Within SOGGA11-X, BaSr3Hf2Se8 (Pm, monoclinic) (remark: doubtful: it includes the strain energy of another functional's geometry) is found to have an energy of mixing from Ba2HfSe4 and Sr2HfSe4 in the P21/m structure of 13.08 meV/atom.